DFT results

(11-20)-oriented Hg2Zn2S3Te surface (space group P3m1, no. 156), 10.1 Å film / DFT-HSE06 / electron affinity 4.02 eV
barium lanthanum gold telluride BaLaAuTe3 (space group Cmcm, no. 63), substitutional manganese on the gold site (Mn_Au), 1 in 6 / DFT-PBEsol (remark: doubtful: the moment doesn't fit the electron count, so bands are partly filled on this k-mesh) / net spin moment of the cell 4.669 μB / largest spin moment on one atom 3.913 μB